Calculated properties

| Compound | Space group | System | Functional | Remark | Result |
|---|---|---|---|---|---|
| Ag2BeSnS4 | I-4 | silver-on-tin antisite | HSE06 | - | transition level above valence band (-2/-3) 1.94 eV; transition level below conduction band (-2/-3) 0.13 eV |
| monoclinic HfO2 | P21/c | substitutional indium impurity at the hafnium site neighboring a substitutional zirconium impurity at the hafnium site | HSE06 | shallow levels aren't counted | highest stable charge 1 e; lowest stable charge -1 e |
| Cs3(HSeO4)(SeO4) | P21/m | (101) surface plane, terminated by 2 O (out of SeO2), with Cs, Se (out of SeO2) and O beneath, from the bulk band edges | r2SCAN | - | electron affinity 2.4 eV |
| ordered Cd0.75Zn0.25Se | P-43m | selenium-on-zinc antisite | r2SCAN+rVV10 with HSE06 band edges | further charges may be stable | zero phonon line (electron capture at charge +1) 1.22 eV; relaxation energy (electron capture at charge +1) 0.55 eV; mean phonon energy (electron capture at charge +1) 19 meV; classical barrier to nonradiative capture (electron capture at charge +1) 0.21 eV; emission peak if radiative (electron capture at charge +1) 0.67 eV; emission width at 300 K (electron capture at charge +1) 0.40 eV |
| B2 MgRh | - | (100) surface plane, Rh-terminated, with Mg beneath | r2SCAN | - | work function 4.4 eV |
| Mg4TeSe2S | P-4m2 | substitutional nickel impurity at the magnesium site, Wyckoff site 2g, x = 0, y = 0.5, z = 0.15 | HSE06 | - | transition level above valence band (0/-1) 1.94 eV; transition level below conduction band (0/-1) 0.92 eV |
| orthorhombic MgGeN2 | Pna21 | Mg vacancy, in the growth that favours it most | r2SCAN with HSE06 band edges | - | formation energy with Fermi level in mid gap 5.37 eV |
| Th2Ga | I4/mcm | (211) surface plane, Ga-terminated, with Th beneath | r2SCAN | - | work function 3.5 eV |